Computed values

| Crystal | Symmetry | Case | Theory | Remark | Result |
|---|---|---|---|---|---|
| monoclinic hafnia | - | pair made of a missing O atom and Hf-site Ti (v_O–Ti_Hf), O site in a shell of 3 Hf, mean radius 2.08 Å, charge states +1 and 0 with net moments of 1 μB and 2 μB respectively | HISS | such values missed their lab check | relaxation energy in charge state +1, from the equilibrium geometry of charge state 0 1.22 eV; Huang-Rhys parameter for charge state +1, from the relaxed geometry of charge state 0 34; 1D effective phonon energy ħΩ, charge +1, +1/0 CCD 30 meV; relaxation energy in charge state 0, from the equilibrium geometry of charge state +1 1.18 eV; Huang-Rhys parameter for charge state 0, from the relaxed geometry of charge state +1 33; 1D effective phonon energy ħΩ, charge 0, +1/0 CCD 30 meV |
| alpha-quartz silica | P3_221, no. 154 | pair made of Li in an interstitial position and O-site N (Li_i–N_O), net magnetization 1 μB (q = -1), 0 μB (q = -2), metastable geometry for q = -2 | DD-r2SCAN | one charge is never the lowest (negative U); the pair isn't bound at some charges; such values missed their lab check | relaxation energy in charge state -1, from the equilibrium geometry of charge state -2 2.47 eV; Huang-Rhys parameter for charge state -1, from the relaxed geometry of charge state -2 78; 1D effective phonon energy ħΩ, charge -1, -1/-2 CCD 28 meV; relaxation energy in charge state -2, from the equilibrium geometry of charge state -1 2.22 eV; Huang-Rhys parameter for charge state -2, from the relaxed geometry of charge state -1 46; 1D effective phonon energy ħΩ, charge -2, -1/-2 CCD 44 meV |
| cubic yttria | Ia-3, no. 206 | O-site N (N_O), overall spin moment 0 μB when the defect charge is +1, 1 μB when it is 0 | HISS | one charge is never the lowest (negative U); the spin is unsure; a lower electronic state was found; such values missed their lab check | relaxation energy in charge state +1, from the equilibrium geometry of charge state 0 2.18 eV; relaxation energy in charge state 0, from the equilibrium geometry of charge state +1 4.74 eV |
| 4H-silicon carbide | - | pair made of a missing Si atom and Si-site Sc (v_Si–Sc_Si), hk configuration on the Si sublattice, M = 2 μB (q = -1) and 3 μB (q = -2), metastable geometry in the -1 charge state | HISS | the same atoms are lower as another defect; may be a broken-symmetry spin state; the spin is unsure; the pair isn't bound at some charges; such values missed their lab check | relaxation energy in charge state -1, from the equilibrium geometry of charge state -2 0.25 eV; Huang-Rhys parameter for charge state -1, from the relaxed geometry of charge state -2 3.5; 1D effective phonon energy ħΩ, charge -1, -1/-2 CCD 60 meV; relaxation energy in charge state -2, from the equilibrium geometry of charge state -1 0.25 eV; Huang-Rhys parameter for charge state -2, from the relaxed geometry of charge state -1 3.4; 1D effective phonon energy ħΩ, charge -2, -1/-2 CCD 59 meV |